Relaxed structures from a DFT study of the etch step (*Si)2(*SiH)Si• + Cl2(g) → (*Si)2(*SiH)SiCl + Cl(g) (the dangling bond taking Cl from Cl2) on Si(100)-(2×1), with one H on each dimer atom

They can include metastable forms, forms that only their symmetry keeps from distorting, and reference structures, such as a clean host or a free molecule. Many lattices were held, and may come from another functional. Learned potentials proposed many of the starting structures, and made any amorphous part.

A slab (2 Cl, 23 H and 56 Si atoms, net moment 1 μB), relaxed in r2SCAN+rVV10 with the first 32 atoms held:
81
Lattice="10.8715 0 0 0 10.8715 0 0 0 25" pbc="T T F"
H 0.806 0.806 6.005
H 6.239 0.804 6
H 1.912 1.912 6.005
H 7.35 1.914 6
H 3.524 3.524 6.005
H 8.957 3.522 6
H 4.63 4.63 6.005
H 10.068 4.632 6
H 0.804 6.239 6
H 6.242 6.242 6.005
H 7.348 7.348 6.005
H 1.914 7.35 6
H 3.522 8.957 6
H 8.959 8.959 6.005
H 4.632 10.068 6
H 10.066 10.066 6.005
Si 0 0 6.928
Si 5.436 0 6.928
Si 2.718 2.718 6.928
Si 8.154 2.718 6.928
Si 0 5.436 6.928
Si 5.436 5.436 6.928
Si 2.718 8.154 6.928
Si 8.154 8.154 6.928
Si 4.077 1.359 8.287
Si 9.513 1.359 8.287
Si 1.359 4.077 8.287
Si 6.795 4.077 8.287
Si 4.077 6.795 8.287
Si 9.513 6.795 8.287
Si 1.359 9.513 8.287
Si 6.795 9.513 8.287
Si 8.129 0.025 9.642
Si 5.456 2.698 9.645
Si 10.85 2.741 9.641
Si 8.177 5.413 9.64
Si 2.695 5.459 9.643
Si 0.023 8.131 9.642
Si 5.413 8.175 9.641
Si 2.742 10.848 9.64
Si 1.361 1.36 10.913
Si 4.074 4.08 10.923
Si 6.796 6.793 10.915
Si 9.512 9.513 10.913
Si 6.793 1.361 11.083
Si 9.513 4.076 11.078
Si 1.359 6.796 11.082
Si 4.075 9.51 11.078
Si 0 0.002 12.223
Si 2.718 2.717 12.236
Si 5.434 5.438 12.236
Si 8.153 8.154 12.226
Si 8.155 2.722 12.48
Si 10.87 5.435 12.478
Si 2.717 8.154 12.482
Si 5.431 10.869 12.477
Si 9.592 1.286 13.715
Si 3.999 1.428 13.723
Si 1.424 4.001 13.724
Si 6.721 4.155 13.722
Si 4.15 6.727 13.728
Si 9.429 6.864 13.716
Si 6.865 9.433 13.713
Si 1.286 9.596 13.716
Si 2.208 0.506 14.947
Si 0.504 2.208 14.945
Si 4.935 3.216 14.934
Si 3.243 4.906 14.884
Si 7.642 5.946 14.944
Si 5.941 7.652 14.946
Si 10.347 8.676 14.898
Si 8.645 10.378 14.926
H 2.582 0.119 16.338
H 0.123 2.583 16.338
H 5.314 2.839 16.327
H 8.029 5.573 16.337
H 5.576 8.043 16.337
H 10.691 8.325 16.326
H 8.283 10.741 16.327
Cl 1.666 7.474 17.113
Cl 3.242 6.668 18.107

A slab (2 Cl, 23 H and 56 Si atoms, net moment 1 μB), relaxed in r2SCAN+rVV10 with the first 32 atoms held:
81
Lattice="10.8715 0 0 0 10.8715 0 0 0 25" pbc="T T F"
H 0.806 0.806 6.005
H 6.239 0.804 6
H 1.912 1.912 6.005
H 7.35 1.914 6
H 3.524 3.524 6.005
H 8.957 3.522 6
H 4.63 4.63 6.005
H 10.068 4.632 6
H 0.804 6.239 6
H 6.242 6.242 6.005
H 7.348 7.348 6.005
H 1.914 7.35 6
H 3.522 8.957 6
H 8.959 8.959 6.005
H 4.632 10.068 6
H 10.066 10.066 6.005
Si 0 0 6.928
Si 5.436 0 6.928
Si 2.718 2.718 6.928
Si 8.154 2.718 6.928
Si 0 5.436 6.928
Si 5.436 5.436 6.928
Si 2.718 8.154 6.928
Si 8.154 8.154 6.928
Si 4.077 1.359 8.287
Si 9.513 1.359 8.287
Si 1.359 4.077 8.287
Si 6.795 4.077 8.287
Si 4.077 6.795 8.287
Si 9.513 6.795 8.287
Si 1.359 9.513 8.287
Si 6.795 9.513 8.287
Si 8.128 0.025 9.642
Si 5.454 2.7 9.645
Si 10.85 2.74 9.64
Si 8.177 5.412 9.64
Si 2.695 5.458 9.644
Si 0.024 8.13 9.641
Si 5.414 8.174 9.642
Si 2.742 10.846 9.64
Si 1.363 1.359 10.912
Si 4.073 4.081 10.926
Si 6.794 6.791 10.916
Si 9.513 9.513 10.911
Si 6.792 1.362 11.082
Si 9.512 4.075 11.077
Si 1.359 6.795 11.082
Si 4.075 9.508 11.079
Si 0 0.002 12.222
Si 2.716 2.717 12.236
Si 5.43 5.44 12.241
Si 8.154 8.154 12.223
Si 8.153 2.723 12.48
Si 10.87 5.434 12.477
Si 2.717 8.153 12.485
Si 5.43 10.87 12.476
Si 9.591 1.287 13.713
Si 3.998 1.429 13.722
Si 1.424 4 13.722
Si 6.718 4.154 13.724
Si 4.147 6.727 13.737
Si 9.428 6.861 13.714
Si 6.866 9.433 13.71
Si 1.286 9.597 13.716
Si 2.206 0.509 14.945
Si 0.501 2.21 14.943
Si 4.933 3.215 14.937
Si 3.237 4.906 14.893
Si 7.64 5.946 14.943
Si 5.943 7.655 14.945
Si 10.345 8.675 14.894
Si 8.646 10.378 14.926
H 2.581 0.126 16.338
H 0.117 2.582 16.336
H 5.313 2.834 16.328
H 8.03 5.574 16.336
H 5.59 8.057 16.335
H 10.678 8.315 16.32
H 8.286 10.736 16.329
Cl 1.716 7.597 17.129
Cl 3.334 6.91 18.142

A slab (2 Cl, 23 H and 56 Si atoms, net moment 1 μB), relaxed in r2SCAN+rVV10 with the first 32 atoms held:
81
Lattice="10.8715 0 0 0 10.8715 0 0 0 25" pbc="T T F"
H 0.806 0.806 6.005
H 6.239 0.804 6
H 1.912 1.912 6.005
H 7.35 1.914 6
H 3.524 3.524 6.005
H 8.957 3.522 6
H 4.63 4.63 6.005
H 10.068 4.632 6
H 0.804 6.239 6
H 6.242 6.242 6.005
H 7.348 7.348 6.005
H 1.914 7.35 6
H 3.522 8.957 6
H 8.959 8.959 6.005
H 4.632 10.068 6
H 10.066 10.066 6.005
Si 0 0 6.928
Si 5.436 0 6.928
Si 2.718 2.718 6.928
Si 8.154 2.718 6.928
Si 0 5.436 6.928
Si 5.436 5.436 6.928
Si 2.718 8.154 6.928
Si 8.154 8.154 6.928
Si 4.077 1.359 8.287
Si 9.513 1.359 8.287
Si 1.359 4.077 8.287
Si 6.795 4.077 8.287
Si 4.077 6.795 8.287
Si 9.513 6.795 8.287
Si 1.359 9.513 8.287
Si 6.795 9.513 8.287
Si 8.128 0.025 9.639
Si 5.458 2.695 9.644
Si 10.856 2.731 9.637
Si 8.17 5.432 9.645
Si 2.697 5.456 9.643
Si 0.027 8.126 9.645
Si 5.423 8.169 9.636
Si 2.721 10.855 9.646
Si 4.076 4.075 10.921
Si 9.511 9.513 10.908
Si 1.337 1.352 10.953
Si 9.531 4.09 11.041
Si 6.802 6.816 10.952
Si 4.064 9.493 11.041
Si 6.796 1.358 11.08
Si 1.365 6.788 11.086
Si 2.717 2.719 12.247
Si 5.435 5.434 12.244
Si 8.177 8.192 12.272
Si 10.834 10.845 12.272
Si 8.182 2.75 12.43
Si 5.403 10.844 12.429
Si 0.014 5.409 12.474
Si 2.745 8.137 12.473
Si 9.572 1.333 13.715
Si 4.005 1.398 13.695
Si 6.754 4.148 13.695
Si 9.444 6.83 13.705
Si 6.818 9.453 13.717
Si 1.325 9.577 13.705
Si 1.446 3.997 13.766
Si 4.158 6.705 13.762
Si 2.22 0.498 14.947
Si 5.005 3.147 14.883
Si 7.653 5.932 14.947
Si 8.08 0.072 14.977
Si 0.51 2.199 14.961
Si 3.314 4.84 14.955
Si 5.952 7.642 14.961
Si 10.709 8.315 14.994
H 9.784 9.246 15.722
H 7.222 0.933 15.848
H 2.604 0.113 16.336
H 5.362 2.791 16.285
H 8.039 5.547 16.335
H 0.128 2.56 16.356
Cl 0.872 7.261 16.438
H 5.588 8.024 16.355
Cl 3.104 5.063 17.014
